1. KClF₂ in C2/m: HSE06 computed smallest valence-to-conduction band gap at the same k-point 5.470 eV
2. TaAu5 in C2/m: PET-OMAD-S (machine-learned potential) volume per atom 17.1 Å3/atom
3. Ga₅PAs₃Sb in R3m, +2.25% uniaxial strain along [11-20], other dimensions held: HSE06 computed electronic band gap 0.25 eV
4. ScLuO3 in P-6m2: HLE17 hole effective mass mh* harmonically averaged over directions 1.959 m_0